reaction Ru(hfac)2* → Ru(CF3C(O)CC(CF3)O)(hfac)* + H* on Ru(0001), hfac: hexafluoroacetylacetonate | r2SCAN+rVV10//rev-vdW-DF2 (remark: this method puts whole depositions too far uphill) | energy change of the surface reaction, each species adsorbed on its own 0.28 eV
interstitial Ru in a-SiCN:H with 21 at.% H, ensemble mean over amorphous models, lowest-energy site in each | PBEsol on r2SCAN geometries (remark: not checked against measurements; the glass is a bond-switching model; charge or spin leaves the guest in some cells; the guest binds to a flaw of the glass in some cells; this method may prefer other sites; inside a band) | transition level ε(3+/2+) measured from the VBM -0.46 eV
chlorine incorporated in place of oxygen in an amorphous In-Zn-O network (In-to-Zn ratio of 1 to 3), EF = CBM, chemical-potential references ½Cl₂, ½O₂ | HSE06 (remark: a learned potential made the glass; not checked against measurements; some sites trap no further electrons) | σ of the defect formation energy E^f over all sampled sites for q = +1 0.47 eV
an adlayer of atomic I on Co(0001), 0.85 nm² cell | r2SCAN+rVV10//rev-vdW-DF2 (remark: not checked against measurements; its magnetic state may differ from rev-vdW-DF2's) | mean reaction energy per adsorbate for forming the adlayer from I2(g), at 8.2 nm⁻² -1.77 eV
polar orthorhombic (Pca21) HfO2 with Ti on 6.25% of the cation sites, clamped to the polar phase's (111) plane at +3% biaxial strain, in its own lowest orientation, one quasi-random Hf30Ti2O64 cell | r2SCAN+rVV10 | average volume per cation 34.05 Å^3 | mean of the two in-plane normal stresses (positive in tension) 7.4 GPa
atomic oxygen on bare m-WO₃(001), θ = 0.92 nm⁻² | r2SCAN+rVV10 (remark: not checked against measurements) | adsorption energy (negative if bound) -1.88 eV | ΔE_ads relative to ½ O₂(g) 0.96 eV
gas-phase dissociative electron attachment e⁻ + Co(CO)2(NO)(CNMe) → Co(CO)2(NO) + CNMe⁻ (as loosely held pieces), CNMe: methyl isocyanide | r2SCAN-D4//ωB97X-D3(BJ) (remark: not checked against measurements) | thermodynamic threshold (T = 0 K) 2.09 eV
gas-phase dissociation InCl2(NEt2)⁺ → InCl(NEt2)⁺ + Cl | ωB97M-V//ωB97X-D3(BJ) (remark: not checked against measurements; the ion is at best metastable) | ΔE_diss(0 K) 2.88 eV